formula, symmetry, case, theory, paramagnetic DMFT energy gap in a low-energy model of the frontier bands [eV], long-lived local moment along one axis from paramagnetic DMFT on the frontier bands [μ_B]
Ca6 O8 V1, "Fm-3m, cubic", "bands: r2scan, kelvin: 600", "r2SCAN+DMFT on the frontier bands at 600 K, paramagnetic", 3.2, 1